Calculated properties

formula, symmetry, case, method, remark, result
tetragonal barium palladium oxide (BaPdO₂), P4/mmm, -, PBE, doubtful, density of states N(E) averaged over approximately EF ± 0.2 eV 0.484 states/eV per atom
trigonal Nb₂VCN₂, P-3m1, -, PBEsol, -, density of states N(E) averaged over approximately EF ± 0.2 eV 0.628 states/eV per atom; largest single-site spin moment (m_max) 0.003 Bohr magnetons; spin polarization near the Fermi level 23.42 %
R8 germanium, R-3, -, GFN1-xTB (tight binding), -, density of states N(E) averaged over approximately EF ± 0.2 eV 0.094 states/eV per atom; relative total energy (P43212 phase taken as zero) 3.16 meV per atom
Sn2GeSi7, R3m, -3% biaxial strain in the (0001) plane, PBEsol, -, density of states N(E) averaged over approximately EF ± 0.2 eV 0.129 states/eV per atom; energy difference ΔE with respect to the unstrained lattice 21.12 meV per atom; half-trace of the in-plane stress tensor (compression negative) -4.793 GPa
RuMn, Pm-3m, -, PBE, -, density of states N(E) averaged over approximately EF ± 0.2 eV 0.622 states/eV per atom; ⟨vF⟩ 5.044 10⁵ m/s; spin polarization near the Fermi level 66.68 %; shear modulus (VRH average) 106.3 GPa; E_VRH 273.0 GPa; second-order elastic constant C11 293.7 GPa
Mn2As, P4/nmm, no spin, LDA, -, density of states N(E) averaged over approximately EF ± 0.2 eV 1.139 states/eV per atom
cubic tantalum nitride (TaN), Fm-3m, lattice parameters set to VN values, PBEsol, -, density of states N(E) averaged over approximately EF ± 0.2 eV 0.309 states/eV per atom; ⟨vF⟩ 12.04 10⁵ m/s
orthorhombic CuVSSe, Pmm2, "(001) biaxial strain, ε = -1%", LDA, -, density of states N(E) averaged over approximately EF ± 0.2 eV 0.453 states/eV per atom; ⟨vF⟩ 2.510 10⁵ m/s; spin polarization near the Fermi level 98.59 %; largest single-site spin moment (m_max) 2.193 Bohr magnetons; energy difference ΔE with respect to the unstrained lattice 0.940 meV per atom; half-trace of the in-plane stress tensor (compression negative) -0.743 GPa
hexagonal HfZr₃ intermetallic, P-6m2, -, RPBE, -, density of states N(E) averaged over approximately EF ± 0.2 eV 0.975 states/eV per atom; ⟨vF⟩ 3.045 10⁵ m/s
MoTaS₂Te₂, -, freestanding sheet, PBE, -, density of states N(E) averaged over approximately EF ± 0.2 eV 0.585 states/eV per atom
tetragonal In₂SbBi, P4mm, -, PBE+D3(BJ), -, density of states N(E) averaged over approximately EF ± 0.2 eV 0.256 states/eV per atom; ⟨vF⟩ 6.631 10⁵ m/s
rhombohedral PbZnSeTe, R3m, lattice parameters set to CaZnSeTe values, PBE, -, density of states N(E) averaged over approximately EF ± 0.2 eV 0.090 states/eV per atom